Calculated properties

Crystal  Symmetry  System  Method  Remark  Result
gas-phase DI channel e⁻ + BH(AsH3) → 2e⁻ + B(AsH3)⁺ + H  -  -  B2GP-PLYP-D3(BJ)//ωB97X-D3(BJ)  not checked against measurements; a ground state's spin is unsure; a species has a lower, rearranged form; the neutral has a lower form  thermodynamic threshold energy at 0 K 10.33 eV
hexagonal tantalum nitride  P-6m2, No. 187  C in an interstitial position, lowest-energy site, C referenced to CH4 with H2 as by-product  r²SCAN+rVV10 on rescaled r²SCAN geometries  not checked against measurements  solution energy without ZPE correction 7.26 eV; solution energy E_sol with r²SCAN ZPE 6.74 eV
Hf(N(CH3)2) adsorbed on Hf/N-terminated HfN(100)  -  -  r²SCAN+rVV10//rev-vdW-DF2  the same calculation in rev-vdW-DF2 missed its lab check; the program warned about an electronic state  formation energy referenced to solid Hf and gas-phase CH4, NH3 and H2 2.00 eV
monoclinic hafnium oxide  P21/c, No. 14  Ag replacing Hf  DFT-HSE06  less sure for a partly filled d or f shell; a charge may not be stable; the host's gap may be too narrow  trap level Et − Ev (+1/0) 0.63 eV; trap depth Ec − Et (+1/0) 5.05 eV; trap level Et − Ev (0/-1) 0.83 eV; trap depth Ec − Et (0/-1) 4.85 eV
1T-PtS2 (monolayer, free-standing), defect: O adatom  -  -  rev-vdW-DF2  such values missed their lab check  trap level Et − Ev (0/-1) 2.14 eV; trap depth Ec − Et (0/-1) -0.38 eV; charge-state transition energy E(0/-1) on the absolute vacuum scale -4.42 eV
cubic cobalt monosilicide  P213, No. 198  free-standing [110] nanowire (d = 0.42 nm), 8-atom Co4Si4 repeat unit, competing spin configuration, largest moment 1.52 μB, sum of moments 4.69 μB  RPBE on rescaled r²SCAN geometries  not checked against measurements; partly reconstructed from the ideal cut; another spin state competes  specific ballistic conductance Gb/A along the wire axis at T = 300 K 0.510 ×10¹⁵ S/m²
cubic carbon  Fd-3m, No. 227  Fe in an interstitial position, neutral charge state, spin moment 2 μB, defect density 1×10²⁰ cm⁻³, within the RTA at 300 K  HSE06 (partly with r²SCAN force constants) + T-matrix and Boltzmann transport  the same calculation in r2SCAN missed its lab check; leaves out scattering by the defect's spin or reorientation; from a small supercell, whose images affect the defect strongly  phonon frequency at 50% cumulative lattice thermal conductivity 3.3 THz; phonon MFP at 50% thermal conductivity accumulation 2000 nm
the gas-phase dissociative ionization e⁻ + InMe2(PH3) → InMe(PH3) + CH3⁺ + 2 e⁻  -  -  PBE0-D3(BJ)//ωB97X-D3(BJ)  not checked against measurements  thermodynamic threshold energy at 0 K 11.21 eV
aqueous cleavage of the Si-O bond of Si(OSiH3)F2-OSiH3 (a cluster model of SiO2) by water (helped by acetic acid)  -  3 additional explicit water molecules, 1 M etchant, associative mechanism  ωB97M-V/SMD//B3LYP-D4  this method missed its lab check  Gibbs free energy barrier at 25 °C (largest rise from the reactants or any preceding minimum) 46.5 kJ/mol; common logarithm of the transition-state theory (TST) rate per bond per second in 1 molar etchant at 25 °C 4.6; log_10 of the second-order transition-state theory rate constant per bond in M⁻¹ s⁻¹ (25 °C, dilute limit) 4.6
two-layer SnSe2 with antiparallel alignment and atomic planes ordered AbC AcB from bottom to top  -  -2% in-plane biaxial strain, sites labeled bottom to top, uppercase for anions and lowercase for cations  HSE06 on r²SCAN+rVV10 geometries  not checked against measurements  V_top − V_bottom (mean electrostatic potential at each layer's atoms) 10.9 mV
bare C54-TiSi2(001) slab  -  reaction HfCl4 → HfCl3* + Cl* at a full inhibitor layer of pyridine (bound by pyridine → C5H4N* + H*; 3.8 per nm²), less one molecule per cell,, 1.57 nm² supercell  rev-vdW-DF2//r²SCAN+rVV10  not checked against measurements; the slab has a lower form  adsorbed-product state energy with respect to the isolated reactants -0.35 eV
splitting of CHCHCH* into C2H2* and CH* on the CoSi2(111) surface with silicon as the outermost layer  -  -  rev-vdW-DF2  this method missed its lab check  intrinsic activation energy of the surface step, from the adsorbed reactant 1.32 eV